First-principles data

## C (Fd-3m), C vacancy at the Lomer edge dislocation, Burgers vector 1/2⟨110⟩, line along ⟨110⟩, glide plane (001), core structure: 5/7 ring, one defect per 10.1 Å of line
HSE06 on r2SCAN geometries results
remark: the same calculation in r2SCAN missed its lab check in Si; the crystal between the cell's cores is strongly sheared
defect–dislocation binding energy for q = -1, positive for attraction: 2.48 eV
defect–dislocation binding energy for q = +1, positive for attraction: 2.23 eV
defect–dislocation binding energy for q = 0, positive for attraction: 2.48 eV
defect–dislocation binding energy for q = -2, positive for attraction: 3.65 eV